{"compound": "amorphous InGaZnO4", "system": "O atom (bonded to 2 In and 2 Zn; 2.60 Å from the defect) at an O vacancy holding two H (charge +2; as one H on metal and a hydroxyl; the missing O was bonded to 1 In and 2 Ga; nearest metals Ga at 1.9 Å, Ga at 2.1 Å, In at 2.3 Å, Zn at 2.9 Å and Zn at 3.1 Å)", "method": "LAK on r2SCAN geometries", "remark": "such values missed their lab check; a learned potential made the glass; includes a lasting rearrangement of the glass", "nuclear quadrupole coupling constant C_Q of ¹⁷O [MHz]": 1.64}